Calculations on SrHgPaBr6 (space group P-31c) with r²SCAN+rVV10 yield an in-plane (ab) electron effective mass of 18 m0. Calculations on Cs3MoReO8 (space group R3m, no. 160) with r2SCAN yield an in-plane (ab) electron effective mass of 22 m0 and an effective mass of electrons along the crystallographic c axis of 38 m0. Calculations on SrCrHO2 (space group P4/mmm, no. 123) with r2SCAN yield an in-plane (ab) electron effective mass of 7.5 m0 and an effective mass of electrons along the crystallographic c axis of 0.18 m0. Calculations on K3LuP2 (space group Ibam, no. 72) with r²SCAN+rVV10 yield an effective mass of electrons along the crystallographic c axis of 0.37 m0, an a-axis electron effective mass of 0.43 m0 and a m_e*[010] of 0.48 m0. With r2SCAN, we obtain for AmGe(PO4)2 (space group C2/m, no. 12) a m_e*[010] of 0.42 m0, a conduction-band effective mass at 8° from [10−1] of 0.47 m0 and a conduction-band effective mass at 5° from [101] of 0.59 m0. Calculations on KCe2Br7 (space group Cmmm, no. 65) with r²SCAN+U yield an effective mass of electrons along the crystallographic c axis of 44 m0. Calculations on Ba2Ga2SiO7 (space group P21, no. 4) with r2SCAN yield an effective mass of electrons along the crystallographic c axis of 0.40 m0, a m_e*[010] of 0.40 m0 and an a-axis electron effective mass of 0.48 m0. With r2SCAN, we obtain for KLiBeCl4 (space group P21/m, no. 11) an effective electron mass at 8° to the ab-plane normal of 0.45 m0, a m_e*[010] of 0.47 m0 and a conduction-band effective mass at 8° from the a axis of 0.48 m0. Calculations on Cu3I2Cl (space group Imm2) with r²SCAN+rVV10 yield an effective mass of electrons along the crystallographic c axis of 0.21 m0, a m_e*[010] of 0.22 m0 and an a-axis electron effective mass of 0.23 m0. Calculations on Cd3SnS2F6 (space group C2/m, no. 12) with r2SCAN yield a conduction-band effective mass at 20° from [101] of 0.31 m0, a m_e*[010] of 0.32 m0 and a conduction-band effective mass at 31° from [10−1] of 0.39 m0. Calculations on RbAg2VO4 (space group I-42m, no. 121) with r2SCAN yield an in-plane (ab) electron effective mass of 0.99 m0 and an effective mass of electrons along the crystallographic c axis of 0.91 m0. With r²SCAN+rVV10, we obtain for C6H7NO2S (space group Pc) an effective mass m_n* for electrons 19° away from the c axis of 2.9 m0, a m_e*[010] of 4.1 m0 and an electron eff. mass (19° off the (100) normal) of 4.4 m0. Calculations on BaPtV2O8 (space group C2/m, no. 12) with r2SCAN yield a m_e*[010] of 1.1 m0, a conduction-band effective mass at 4° from the a axis of 1.5 m0 and an effective electron mass at 4° to the ab-plane normal of 9.9 m0. Calculations on Sr4GdBiO8 (space group P2/m, no. 10) with r2SCAN yield a m_e*[010] of 0.52 m0, an effective mass m_n* for electrons 19° away from the c axis of 0.66 m0 and an electron eff. mass (19° off the (100) normal) of 0.87 m0. With r²SCAN+rVV10, we obtain for Rb2CdU2Te6 (space group C2/m, no. 12) a m_e*[010] of 1.5 m0 and an a-axis electron effective mass of 1.7 m0. Calculations on CsCN7 (space group P212121, no. 19) with r2SCAN yield an a-axis electron effective mass of 6.5 m0 and a m_e*[010] of 8.5 m0. Calculations on NaTm(SeO4)2 (space group P-1, no. 2) with r2SCAN yield an electron eff. mass (25° off the (100) normal) of 0.50 m0, an effective electron mass at 19° to the ab-plane normal of 0.59 m0 and a conduction-band effective mass at 28° to the b direction of 0.65 m0. With r2SCAN, we obtain for CsKRuO4 (space group P21/m, no. 11) a m_e*[010] of 38 m0. Calculations on C13H15CuN3O5 (space group Pc) with r²SCAN+rVV10 yield a conduction-band effective mass at 3° from [101] of 25 m0. Calculations on SrNiPdO4 (space group Imma) with r²SCAN+U yield an effective mass of electrons along the crystallographic c axis of 0.75 m0, a m_e*[010] of 0.94 m0 and an a-axis electron effective mass of 1.2 m0. Calculations on Dy3GaS6 (space group Cmc21, no. 36) with r2SCAN yield an a-axis electron effective mass of 0.60 m0, a m_e*[010] of 0.96 m0 and an effective mass of electrons along the crystallographic c axis of 1.0 m0. With r²SCAN+rVV10, we obtain for Ba4SbSe2Br (space group I4/mmm, no. 139) an in-plane (ab) electron effective mass of 0.34 m0 and an effective mass of electrons along the crystallographic c axis of 0.51 m0. With r²SCAN+rVV10, we obtain for hexagonal LaBr3 an in-plane (ab) electron effective mass of 28 m0. Calculations on CaAgInF6 (space group P42nm, no. 102) with r2SCAN yield an in-plane (ab) electron effective mass of 0.57 m0 and an effective mass of electrons along the crystallographic c axis of 0.55 m0.